Calculated properties

compound & system & method & remark & relative energy vs. the polar state [meV per 8-atom cell] \\
\hline
2D NbOClBr of NbOI2 type with alternating Cl–Br bridge order and metal pairing across Cl & in a form with the metals paired across the other halogen, from a polar start, on its own relaxed lattice & PBEsol & not checked against measurements & 34.22 \\